DFT results

Q: What does r2SCAN give for a (10$\bar{1}$1) slab of TmIrSn (space group P$\bar{6}$2m)?
A: The surface energy is 1.41 J/m².

Task: estimate the r2SCAN result for a (101) slab of HfCoGe (space group Pnma).
Answer: surface energy 1.91 J/m²

Q: What does r2SCAN give for a (116) slab of YCo$_{2}$B$_{2}$ (space group I4/mmm) (no spin)?
A: The surface energy is 2.31 J/m².

Q: What does r2SCAN give for a (01$\bar{1}$5) slab of Mn$_{2}$InCr$_{3}$Se$_{8}$ (space group R$\bar{3}$m) (remark: may be polar)?
A: The surface energy is 0.59 J/m².

Task: estimate the r2SCAN result for a (100) slab of GaTa$_{3}$O$_{9}$ (space group Pmc2$_{1}$).
Answer: surface energy 0.74 J/m²

Q: What does r2SCAN give for the (001) surface of LuMnGe2 (space group Cmmm)?
A: The surface energy is 1.13 J/m².

Q: What does r2SCAN give for a (112) slab of Cd$_{5}$Al$_{2}$Te$_{8}$ (space group I$\bar{4}$m2)?
A: The surface energy is 0.27 J/m².

Task: estimate the r2SCAN result for a (10$\bar{1}$2) slab of TiVGaN (space group P6$_{3}$mc).
Answer: surface energy 1.96 J/m²

Task: estimate the r2SCAN result for a (103) slab of YZnAsO (space group P4/nmm) (remark: may be polar).
Answer: surface energy 0.94 J/m²

Q: What does r2SCAN give for the (001) surface of D022 TiAl3 (space group I4/mmm)?
A: The surface energy is 1.95 J/m².

Q: What does r2SCAN give for the (22-1) surface of Ba2GeP2 (space group P21/c)?
A: The surface energy is 0.53 J/m².

Task: estimate the r2SCAN result for a (101) slab of BaBS$_{3}$ (space group P2$_{1}$/c).
Answer: surface energy 0.36 J/m²

Task: estimate the r2SCAN result for a (22$\bar{1}$) slab of Rb$_{2}$Te$_{5}$ (space group C2/m).
Answer: surface energy 0.18 J/m²

Q: What does r2SCAN give for the (0001) surface of Pt2Cu (space group P-3m1)?
A: The surface energy is 1.13 J/m².

Task: estimate the r2SCAN result for the (02-21) surface of Mn2AlCr3Se8 (space group R-3m).
Answer: surface energy 0.74 J/m²

Q: What does r2SCAN give for a (111) slab of Sb$_{5}$Se (space group Cm) (remark: perhaps lowered by a distortion)?
A: The surface energy is 0.21 J/m².